Simulation summary

Q: What does PBEsol give for InAlGa₂Sb₃As (Pm)?
A: The Hill shear modulus is 25.38 GPa, the E_Hill is 65.31 GPa, the Poisson's ratio from the Hill-averaged bulk and shear moduli is 0.287, the empirical Vickers hardness estimate is 3.833 GPa, the longitudinal wave velocity of the polycrystalline aggregate is 4.031 km/s and the polycrystalline shear wave velocity is 2.205 km/s.

Task: estimate the MACE-MPA-0 (machine-learned potential) result for Hf2Co (I4/mcm).
Answer: Hill shear modulus 35.09 GPa, E_Hill 96.56 GPa, elastic stiffness constant C11 190.9 GPa, elastic stiffness constant C12 144.6 GPa, elastic stiffness constant C13 84.56 GPa and elastic stiffness constant C33 175.6 GPa

Q: What does PET-OMAD-S (machine-learned potential) give for Ge₃Si₂C (I4̄m2)?
A: The Hill shear modulus is 55.04 GPa, the E_Hill is 138.9 GPa, the elastic stiffness constant C11 is 174.3 GPa, the elastic stiffness constant C12 is 45.65 GPa, the elastic stiffness constant C13 is 69.72 GPa and the elastic stiffness constant C33 is 157.5 GPa.

Q: What does PET-OMat-S (machine-learned potential) give for La₂Al₂Se₃S (Pm)?
A: The Hill shear modulus is 34.38 GPa, the E_Hill is 85.15 GPa, the highest Gamma-point phonon wavenumber of the calculated cell is 329.5 cm^-1, the Poisson's ratio from the Hill-averaged bulk and shear moduli is 0.238, the longitudinal wave velocity of the polycrystalline aggregate is 4.375 km/s and the polycrystalline shear wave velocity is 2.564 km/s.

Task: estimate the PBEsol result for GaAl₂Sb₃ (P3m1).
Answer: Hill shear modulus 29.49 GPa, E_Hill 74.65 GPa, elastic stiffness constant C11 97.58 GPa, elastic stiffness constant C12 33.60 GPa and elastic stiffness constant C13 28.06 GPa

Q: What does SevenNet-0 (machine-learned potential) give for MgHgZn₂Te₄ (I4̄2m)?
A: The Hill shear modulus is 12.37 GPa, the E_Hill is 33.54 GPa, the elastic stiffness constant C11 is 48.44 GPa, the elastic stiffness constant C12 is 33.35 GPa, the elastic stiffness constant C13 is 33.72 GPa and the elastic stiffness constant C33 is 49.79 GPa.

Q: What does PET-OMat-S (machine-learned potential) give for Mg2AuZn3 (R-3m)?
A: The Hill shear modulus is 35.22 GPa, the E_Hill is 91.25 GPa, the elastic stiffness constant C11 is 120.0 GPa, the elastic stiffness constant C12 is 44.56 GPa, the elastic stiffness constant C13 is 52.73 GPa and the elastic stiffness constant C33 is 131.6 GPa.

Task: estimate the PET-OMat-S (machine-learned potential) result for InGaSe₃ (Cc).
Answer: Hill shear modulus 14.59 GPa, E_Hill 35.66 GPa, highest Gamma-point phonon wavenumber of the calculated cell 263.4 cm^-1, Poisson's ratio from the Hill-averaged bulk and shear moduli 0.222, longitudinal wave velocity of the polycrystalline aggregate 2.903 km/s and polycrystalline shear wave velocity 1.735 km/s

Q: What does PET-OMAD-S (machine-learned potential) give for In₂GaBSb₃P (Pmm2)?
A: The Hill shear modulus is 26.04 GPa, the E_Hill is 68.03 GPa, the highest Gamma-point phonon wavenumber of the calculated cell is 521.5 cm^-1, the mixing energy relative to In₂GaBSb₄ and In₂GaBP₄ in the Pmm2 structure is 8.615 meV atom⁻¹, the Poisson's ratio from the Hill-averaged bulk and shear moduli is 0.306 and the empirical Vickers hardness estimate is 3.932 GPa.

Task: estimate the PET-MAD-S 1.6 (machine-learned potential) result for Hf₂LiGa (Fm3̄m).
Answer: Hill shear modulus 17.66 GPa, E_Hill 49.60 GPa, elastic stiffness constant C11 91.35 GPa, elastic stiffness constant C12 84.35 GPa, elastic stiffness constant C44 43.53 GPa and Poisson's ratio from the Hill-averaged bulk and shear moduli 0.405

Q: What does r2SCAN give for BiSb₇ (R3m)?
A: The Hill shear modulus is 21.10 GPa, the E_Hill is 52.11 GPa, the highest Gamma-point phonon wavenumber of the calculated cell is 158.9 cm^-1, the enthalpy of mixing ΔH_mix with respect to pure R3̄m bismuth and R3̄m antimony is 0.714 meV atom⁻¹, the Poisson's ratio from the Hill-averaged bulk and shear moduli is 0.235 and the longitudinal wave velocity of the polycrystalline aggregate is 2.999 km/s.

Q: What does r2SCAN give for BaAgI₅Br (P1)?
A: The Hill shear modulus is 4.11 GPa, the E_Hill is 10.66 GPa, the Poisson's ratio from the Hill-averaged bulk and shear moduli is 0.295, the longitudinal wave velocity of the polycrystalline aggregate is 1.805 km/s, the polycrystalline shear wave velocity is 0.973 km/s and the Debye temperature (elastic) is 90.35 K.

Task: estimate the GFN1-xTB (tight binding) result for In₄P₃As (P3m1).
Answer: Hill shear modulus 22.14 GPa, E_Hill 59.53 GPa, elastic stiffness constant C11 94.88 GPa, elastic stiffness constant C12 49.90 GPa, elastic stiffness constant C13 41.72 GPa and elastic stiffness constant C33 118.1 GPa

Task: estimate the PBEsol result for In₃GaAl₃Sb₇ (R3m).
Answer: Hill shear modulus 24.48 GPa, E_Hill 62.75 GPa, elastic stiffness constant C11 84.00 GPa, elastic stiffness constant C12 32.33 GPa, elastic stiffness constant C13 26.78 GPa and elastic stiffness constant C33 91.92 GPa

Q: What does MACE-MPA-0 (machine-learned potential) give for BaZn₂PtAu (I4mm)?
A: The Hill shear modulus is 18.38 GPa, the E_Hill is 50.37 GPa, the elastic stiffness constant C11 is 96.33 GPa, the elastic stiffness constant C12 is 36.78 GPa, the elastic stiffness constant C13 is 59.26 GPa and the elastic stiffness constant C33 is 79.95 GPa.

Task: estimate the PET-MAD-S 1.6 (machine-learned potential) result for Zr₄Si₂CN (P3̄m1).
Answer: Hill shear modulus 72.22 GPa, E_Hill 186.5 GPa, elastic stiffness constant C11 215.5 GPa, elastic stiffness constant C12 109.0 GPa, elastic stiffness constant C13 120.6 GPa and elastic stiffness constant C33 208.4 GPa